We ran r²SCAN on the (100) surface of monoclinic RbAuI₃ (C2/m) (11.7 Å film) and found that its mean distance to the nearest neighbour is 2.850 Å, its distance between the film's outermost nuclei is 11.45 Å and its shortest distance between two atoms is 2.591 Å.
When the (010) surface of monoclinic Li₃Al₂GaO₆ (C2/m) (12.8 Å film) is calculated with r²SCAN, the electron affinity is 2.08 eV.
When a neutral Ta-on-Nb antisite (Ta_Nb) in cubic K₂TaNbO₆ (Fm-3m) (40-atom cell, from the pure elements) is calculated with r²SCAN, the formation energy is -0.68 eV.
When substitutional B on the C site (B_C) (site 3 of 3) in monoclinic Si₄C₃Ge (Pm) (16.7% B) is calculated with SCAN, the density of states within about 0.4 eV of the Fermi level is 0.064 states/eV per atom.
We ran r²SCAN on tetragonal Zr₂Au (I4/mmm) and found that its formation energy is -0.46 eV per atom.
When substitutional Cl on the S site (Cl_S) in antifluorite potassium sulfide (1 in 8) is calculated with GGA-PBEsol (remark: doubtful: it includes the strain energy of another functional's geometry), the substitution energy is 0.04 eV.
We ran MACE-MPA-0 (machine-learned potential) on the (100) surface of tetragonal CaCO (I4mm) (3.6 Å film) and found that its surface energy is 0.73 J/m².
When the (100) surface of tetragonal Pb₂SSe (P4/nmm) (6.4 Å film) is calculated with r²SCAN, the electron affinity is 3.83 eV.
We ran GGA-PBEsol on HfZrNi2Al2 (P-62m) and found that its lattice constant a is 6.823 Å and its lattice constant c is 6.876 Å.
When the (100) surface of orthorhombic Ga₂NAs (Pmn2₁) (5.4 Å film) is calculated with r²SCAN, the ionization potential is 5.43 eV.
We ran LDA on a two-dimensional structure of rhombohedral InSbSeTe₂ (R3m) (1 layer) and found that its formation energy is -0.16 eV per atom.
We ran SCAN on NbMoS4 (P-3m1) (remark: doubtful) and found that its density of states within about 0.4 eV of the Fermi level is 0.339 states/eV per atom.